| compound | space group | case | functional | result |
|---|---|---|---|---|
| Zr2Ir | I4/mcm | (101) surface, 10.6 Å film | optB88-vdW | DOS within ~0.2 eV of E_F 1.165 states/eV per atom |
| C1 Si7 | R3, #146 | aluminum substitutional on carbon, substituted fraction x = 1/4 | GFN1-xTB (tight binding) | DOS within ~0.4 eV of E_F 0.279 states/eV per atom |